formula; case; method; remark; shortest interfacial H–Al bond, adsorbate H to surface Al [angstrom]; intramolecular Al–C bond length of the adsorbed species [angstrom]; intramolecular Al–H bond length of the adsorbed species [angstrom]
AlH(CH3)2 adsorbed on Br-precovered (8.6 nm⁻²) Al-terminated Al3Ti(110); 1.4 nm² cell; rev-vdW-DF2; "the surface itself rearranges; the layer rearranges into a lower form than its reference; an adsorbed state may be short-lived; the layer has a lower arrangement that the search missed; may include a further rebuilding of the surface"; 1.69; 1.96; 1.75